Calculated properties

[PBE0-D3(BJ)//ωB97X-D3(BJ)] gas-phase dissociative electron attachment e⁻ + B(CH2SiMe3)Cl2 → BCl2 + CH2SiMe3⁻ (remark: not checked against measurements): thermochemical threshold energy at 0 K = 3.82 eV
[ωB97M-V//ωB97X-D3(BJ)] the gas-phase dissociative ionization e⁻ + Bi(NH2)3 → Bi(NH2)2 + NH2⁺ + 2 e⁻ (remark: not checked against measurements): thermochemical threshold energy at 0 K = 13.60 eV
[CCSD(T)//ωB97X-D3(BJ)] reaction AsH2Br(g) + e⁻ → AsH2⁺(g) + Br(g) + 2e⁻ (remark: not checked against measurements): thermochemical threshold energy at 0 K = 11.88 eV
[PBE0-D3(BJ)//ωB97X-D3(BJ)] gas-phase ion-pair formation e⁻ + IrCp(CO)(SMe2) → IrCp(CO)⁻ + Me2S⁺ + e⁻ (remark: not checked against measurements): thermochemical threshold energy at 0 K = 9.08 eV